DFT results

P-doped Si3Ge (P-4m2, 2.08% of Ge sites substituted, 2.5×10²⁰ cm⁻³), ordered alloy, periodic array of neutral dopants, at the undoped r2SCAN lattice, no spin-orbit coupling
functional: TASK on r2SCAN geometries
remark: not checked against measurements
band velocity relative to the undoped band's (corrected for the array's band folding, at the Fermi surface): 0.99
spectral weight kept by the unfolded band (at the Fermi surface): 97 %
share of the band on P (at the Fermi surface): 2.4 %
share of the band on the replaced atom before doping (at the Fermi surface): 0.9 %

P42/mnm SnO2 with [H_O] = 1.7×10²¹ cm⁻³ (3.12% of O sites), periodic array of neutral dopants, at the undoped r2SCAN lattice, no spin-orbit coupling
functional: LAK on r2SCAN geometries
remark: not checked against measurements; the mass is rough, as the band is strongly mixed
band velocity relative to the undoped band's (corrected for the array's band folding, at the Fermi surface): 0.71

SiGe (space group F-43m) doped with 8.7×10²⁰ cm⁻³ Ga occupying 3.7% of the Si sublattice, ordered alloy, periodic array of neutral dopants, at the undoped r2SCAN lattice, no spin-orbit coupling
functional: HSE06 on r2SCAN geometries
remark: not checked against measurements
band velocity relative to the undoped band's (corrected for the array's band folding, at the Fermi surface): 1.01
spectral weight kept by the unfolded band (at the Fermi surface): 91 %
share of the band on Ga (at the Fermi surface): 5.5 %
share of the band on the replaced atom before doping (at the Fermi surface): 1.5 %

Ge (Fd-3m) with B on 1.85% of the Ge sites (8.1×10²⁰ cm⁻³), periodic array of neutral dopants, at the undoped r2SCAN lattice, no spin-orbit coupling, conduction band edge taken at L
functional: HSE06 on r2SCAN geometries
remark: not checked against measurements
band velocity relative to the undoped band's (corrected for the array's band folding, at the Fermi surface): 1
spectral weight kept by the unfolded band (at the Fermi surface): 99 %
share of the band on B (at the Fermi surface): 1.4 %
share of the band on the replaced atom before doping (at the Fermi surface): 1.9 %

heavily molybdenum-doped β-Ga2O3 (C2/m) with dopants occupying 8.33% of the gallium sites (3.2×10²¹ atoms/cm³), periodic array of neutral dopants, site beside 6 O, at the undoped r2SCAN lattice, no spin-orbit coupling
functional: LAK on r2SCAN geometries
remark: not checked against measurements
band velocity relative to the undoped band's (corrected for the array's band folding, conduction band, at the level that one electron per dopant would reach): 0.90
spectral weight kept by the unfolded band (conduction band, at the level that one electron per dopant would reach): 86 %
share of the band on Mo (conduction band, at the level that one electron per dopant would reach): 7.7 %
share of the band on the replaced atom before doping (conduction band, at the level that one electron per dopant would reach): 4.0 %

P42/mnm SnO2 with [Ge_Sn] = 1.1×10²¹ cm⁻³ (4.17% of Sn sites), periodic array of neutral dopants, at the undoped r2SCAN lattice, no spin-orbit coupling
functional: HSE06 on r2SCAN geometries
remark: not checked against measurements
band velocity relative to the undoped band's (corrected for the array's band folding, conduction band, at the level that one electron per dopant would reach): 1.01
spectral weight kept by the unfolded band (conduction band, at the level that one electron per dopant would reach): 99 %
share of the band on Ge (conduction band, at the level that one electron per dopant would reach): 2.4 %
share of the band on the replaced atom before doping (conduction band, at the level that one electron per dopant would reach): 2.3 %

In2O3 in the Ia-3 structure with 1.56% substitution of In by Sn (4.8×10²⁰ cm⁻³), periodic array of neutral dopants, site beside 6 O, at the undoped r2SCAN lattice, site symmetry -3, no spin-orbit coupling
functional: LAK on r2SCAN geometries
remark: not checked against measurements; another form is close in energy, and other methods may prefer it
band velocity relative to the undoped band's (corrected for the array's band folding, at the Fermi surface): 1
spectral weight kept by the unfolded band (at the Fermi surface): 99 %
share of the band on Sn (at the Fermi surface): 1.4 %
share of the band on the replaced atom before doping (at the Fermi surface): 1.0 %

heavily silicon-doped β-Ga2O3 (C2/m) with dopants occupying 8.33% of the gallium sites (3.2×10²¹ atoms/cm³), periodic array of neutral dopants, site beside 4 O, at the undoped r2SCAN lattice, no spin-orbit coupling
functional: HSE06 on r2SCAN geometries
remark: not checked against measurements
band velocity relative to the undoped band's (corrected for the array's band folding, at the Fermi surface): 1.03
spectral weight kept by the unfolded band (at the Fermi surface): 95 %
share of the band on Si (at the Fermi surface): 1.7 %
share of the band on the replaced atom before doping (at the Fermi surface): 3.6 %

Si3Ge (space group P-4m2) in which B replaces 1.56% of the Ge atoms (1.9×10²⁰ cm⁻³), ordered alloy, periodic array of neutral dopants, at the undoped r2SCAN lattice, no spin-orbit coupling
functional: TASK on r2SCAN geometries
remark: not checked against measurements
band velocity relative to the undoped band's (corrected for the array's band folding, at the Fermi surface): 0.99
spectral weight kept by the unfolded band (at the Fermi surface): 98 %
share of the band on B (at the Fermi surface): 0.8 %
share of the band on the replaced atom before doping (at the Fermi surface): 0.6 %

InGaZnO4 in the R3m structure with 25% Mg occupancy of the Zn positions (dopant density 3.1×10²¹ cm⁻³), crystal with Ga and Zn in separate layers, periodic array of neutral dopants, at the undoped r2SCAN lattice, no spin-orbit coupling
functional: TASK on r2SCAN geometries
remark: not checked against measurements
band velocity relative to the undoped band's (corrected for the array's band folding, conduction band, at the level that one electron per dopant would reach): 1
spectral weight kept by the unfolded band (conduction band, at the level that one electron per dopant would reach): 98 %
share of the band on Mg (conduction band, at the level that one electron per dopant would reach): 0.3 %
share of the band on the replaced atom before doping (conduction band, at the level that one electron per dopant would reach): 1.9 %

InGaZnO4 in the R3m structure with 25% Lu occupancy of the Ga positions (dopant density 3.1×10²¹ cm⁻³), crystal with Ga and Zn in separate layers, periodic array of neutral dopants, at the undoped r2SCAN lattice, no spin-orbit coupling
functional: LAK on r2SCAN geometries
remark: not checked against measurements
band velocity relative to the undoped band's (corrected for the array's band folding, conduction band, at the level that one electron per dopant would reach): 1.03
spectral weight kept by the unfolded band (conduction band, at the level that one electron per dopant would reach): 91 %
share of the band on Lu (conduction band, at the level that one electron per dopant would reach): 2.2 %
share of the band on the replaced atom before doping (conduction band, at the level that one electron per dopant would reach): 4.5 %

P-doped Si3Ge (P-4m2, 3.12% of Ge sites substituted, 3.8×10²⁰ cm⁻³), ordered alloy, periodic array of neutral dopants, at the undoped r2SCAN lattice, no spin-orbit coupling
functional: LAK on r2SCAN geometries
remark: not checked against measurements
band velocity relative to the undoped band's (corrected for the array's band folding, at the Fermi surface): 0.98
spectral weight kept by the unfolded band (at the Fermi surface): 90 %
share of the band on P (at the Fermi surface): 5.3 %
share of the band on the replaced atom before doping (at the Fermi surface): 1.3 %

P42/mnm SnO2 with [Ti_Sn] = 1.7×10²¹ cm⁻³ (6.25% of Sn sites), periodic array of neutral dopants, at the undoped r2SCAN lattice, no spin-orbit coupling
functional: LAK on r2SCAN geometries
remark: not checked against measurements
band velocity relative to the undoped band's (corrected for the array's band folding, conduction band, at the level that one electron per dopant would reach): 0.97
spectral weight kept by the unfolded band (conduction band, at the level that one electron per dopant would reach): 90 %
share of the band on Ti (conduction band, at the level that one electron per dopant would reach): 3.7 %
share of the band on the replaced atom before doping (conduction band, at the level that one electron per dopant would reach): 3.4 %

zinc-blende SiC (3C, F-43m) with 3.12% N substitution on the C sublattice (1.5×10²¹ dopants/cm³), periodic array of neutral dopants, at the undoped r2SCAN lattice, no spin-orbit coupling
functional: r²SCAN
remark: not checked against measurements
band velocity relative to the undoped band's (corrected for the array's band folding, at the Fermi surface): 1
spectral weight kept by the unfolded band (at the Fermi surface): 95 %
share of the band on N (at the Fermi surface): 2.2 %
share of the band on the replaced atom before doping (at the Fermi surface): 0.9 %

heavily antimony-doped β-Ga2O3 (C2/m) with dopants occupying 4.17% of the gallium sites (1.6×10²¹ atoms/cm³), periodic array of neutral dopants, site beside 6 O, at the undoped r2SCAN lattice, site symmetry m, no spin-orbit coupling
functional: r²SCAN
remark: not checked against measurements; another form is close in energy, and other methods may prefer it
band velocity relative to the undoped band's (corrected for the array's band folding, conduction band, at the level that one electron per dopant would reach): 0.94
spectral weight kept by the unfolded band (conduction band, at the level that one electron per dopant would reach): 81 %
share of the band on Sb (conduction band, at the level that one electron per dopant would reach): 3.5 %
share of the band on the replaced atom before doping (conduction band, at the level that one electron per dopant would reach): 2.0 %

SiGe (F-43m) with Sn on 0.926% of the Si sites (2.2×10²⁰ cm⁻³), ordered alloy, periodic array of neutral dopants, at the undoped r2SCAN lattice, no spin-orbit coupling
functional: LAK on r2SCAN geometries
remark: not checked against measurements
band velocity relative to the undoped band's (corrected for the array's band folding, conduction band, at the level that one electron per dopant would reach): 1
spectral weight kept by the unfolded band (conduction band, at the level that one electron per dopant would reach): 99 %
share of the band on Sn (conduction band, at the level that one electron per dopant would reach): 0.6 %
share of the band on the replaced atom before doping (conduction band, at the level that one electron per dopant would reach): 0.4 %